When Dy4Sb3 (#220) is calculated with r2SCAN, the volume is 27.4 Å³ per atom.